Simulation summary

Task: estimate the HSE06 hybrid DFT result for Bi2TeS5 in Pbam.
Answer: calculated direct gap E_g^dir 0.81 eV

Q: What does HSE06 hybrid DFT give for As2Se2S in C2/m?
A: The calculated direct gap E_g^dir is 1.28 eV and the calculated E_g^SOC is 1.09 eV.
When As2Se2S (amorphous) is measured, the optical gap is 1.62 eV (298 K, photon energy where absorption coefficient is about 8 cm-1, optical transmission).

Task: estimate the HSE06 hybrid DFT result for MgNa2Br4 in Cmmm.
Answer: calculated direct gap E_g^dir 5.48 eV

Q: What does HSE06 hybrid DFT give for alpha-WSnO4?
A: The calculated direct gap E_g^dir is 2.15 eV.
In experiments on WSnO4 (β, P213), the optical gap is 2.91 eV (powder, microcubes).

Task: estimate the HSE06 hybrid DFT result for CdBa2Se3 in Pnma.
Answer: calculated direct gap E_g^dir 2.58 eV

Q: What does HSE06 hybrid DFT give for Sn4OF6 in P212121?
A: The calculated direct gap E_g^dir is 4.55 eV, the calculated E_g^SOC is 4.14 eV, the crystallographic density D_x is 4.30 g/cm³ and the decomposition energy (negative if stable) is -8 meV per atom.

Q: What does r²SCAN0 give for forsterite (Mg2SiO4) in Pnma?
A: The calculated direct gap E_g^dir is 8.07 eV, the crystallographic density D_x is 3.29 g/cm³ and the decomposition energy (negative if stable) is -26 meV per atom.
Measurements on Mg2SiO4 (Pnma) find a band gap of 8.8 eV (forsterite, 298 K, approximate value) and a density of 3.21 g/cm³ (olivine).

Q: What does HSE06 hybrid DFT give for ScBiS3 in Pnma?
A: The calculated direct gap E_g^dir is 2.23 eV.

Task: estimate the HSE06 hybrid DFT result for PtLi2O2 in Immm.
Answer: calculated direct gap E_g^dir 3.76 eV and calculated E_g^SOC 3.49 eV

Task: estimate the HSE06+D3 result for chalcopyrite ZnGeP2 in I-42d.
Answer: calculated direct gap E_g^dir 1.97 eV, calculated E_g^SOC 1.86 eV, crystallographic density D_x 4.28 g/cm³ and decomposition energy (negative if stable) -50 meV per atom
Experiment gives ZnGeP2 (I-42d) a smallest direct gap of 2.34 eV (300 K, reflectance spectra), a band gap of 2.2 eV and a density of 4.175 g/cm³ (chalcopyrite).

Task: estimate the HSE06 hybrid DFT result for In2MgGeN4 in I-42m.
Answer: calculated direct gap E_g^dir 1.94 eV and calculated E_g^SOC 1.93 eV

Task: estimate the HSE06 hybrid DFT result for ZnPo in F-43m.
Answer: calculated direct gap E_g^dir 0.54 eV

Q: What does HSE06 hybrid DFT give for InMg2AgTe4 in I-42m?
A: The calculated direct gap E_g^dir is 2.01 eV and the calculated E_g^SOC is 1.75 eV.

Task: estimate the HSEsol result for SrBa2TeO6 in R-3.
Answer: calculated direct gap E_g^dir 5.73 eV, calculated E_g^SOC 5.55 eV, crystallographic density D_x 6.32 g/cm³ and decomposition energy (negative if stable) -42 meV per atom

Task: estimate the HSE06 hybrid DFT result for RuMgLaBaO6 in I-4.
Answer: calculated direct gap E_g^dir 2.60 eV

Task: estimate the HSE06 hybrid DFT result for Cs3Sr2Br7 in I4/mmm.
Answer: calculated direct gap E_g^dir 5.49 eV